{"formula": "Mo", "sg": "Im-3m", "case": "Ru randomly substituted for Mo, 6.0 for every 100 atomic sites of the perfect crystal", "xc": "DFT (PBEsol)", "shortest distance from Ru to the nearest Ru [Å]": 2.83, "shortest distance from Ru to the nearest Mo [Å]": 2.60, "shortest distance from Mo to the nearest Mo [Å]": 2.61}